With PBE, we obtain for Pt$_{3}$Cu (Pmmm, No. 47) a theoretical band gap of 0.00 eV.

Calculations on ordered In$_{0.5}$Sc$_{0.5}$N (P3m1, No. 156) with GW (G0W0 from PBE) yield a theoretical band gap of 2.18 eV.